{"compound": "BeCd₃Te₂Se₂", "space_group": "Cmm2", "method": "PBEsol", "remark": "doubtful", "static dielectric constant ε0": 11}
{"compound": "WCr₃Al₂C₂", "space_group": "P3m1", "method": "PBEsol", "remark": "without LO-TO splitting", "top zone-centre optical mode [cm⁻¹]": 707}
{"compound": "Sc4RuAg3", "space_group": "P4/mmm", "system": "(110) surface, 11.5 Å film", "method": "r2SCAN+rVV10", "DOS within ~0.2 eV of EF [states/eV per atom]": 0.798}
{"compound": "MnCoPtAl", "space_group": "F-43m", "method": "r2SCAN", "formation energy [eV per atom]": -0.7}
{"compound": "Mg2La3In", "space_group": "P4/mmm", "method": "r2SCAN+SOC", "atomic volume [Å3/atom]": 31}
{"compound": "FeB-type manganese monoboride", "space_group": "Pnma", "method": "r2SCAN", "net spin moment [μB per atom]": 1.0, "measured": "saturation moment per atom 0.96 μB (extrapolated to 0 K)"}
{"compound": "Sb₂SnTe₄Se", "space_group": "P1", "method": "HSE06+D3", "atomic volume [Å3/atom]": 37}
{"compound": "tetragonal VIr", "system": "Ni_Ir, 1 of 16 replaced", "method": "r2SCAN+rVV10", "DOS within ~0.4 eV of EF [states/eV per atom]": 0.975}